Calculated properties

Calculations on hexagonal Rb-Au compound RbAu2 in P6/mmm, no. 191 with r²SCAN yield an enthalpy of formation of -0.24 eV per atom.
With r²SCAN, we obtain for orthorhombic Ta-Mn-Fe compound TaMnFe in Imma, no. 74 an enthalpy of formation of -0.09 eV per atom.
Calculations on MgVO4H2 in P2/c with r2SCAN+D3 yield an enthalpy of formation of -2.11 eV per atom.
With r²SCAN, we obtain for tetragonal Mn-Fe-Ir compound Mn5Fe2Ir9 in I4/mmm, no. 139 an enthalpy of formation of -0.30 eV per atom.
With GGA-PBE, we obtain for α-cesium antimony chloride in P-3m1, no. 164 an enthalpy of formation of -1.48 eV per atom.
Calculations on tetragonal Mn4OF6 in P4_2/nmc, no. 137 with r2SCAN+U yield an enthalpy of formation of -2.77 eV per atom.
Calculations on NaInSnS4 in Pmma with r²SCAN yield an enthalpy of formation of -0.85 eV per atom.
With r²SCAN, we obtain for hexagonal lithium manganese iron phosphide (LiMn3Fe3P4) in P-6m2, no. 187 an enthalpy of formation of -0.52 eV per atom.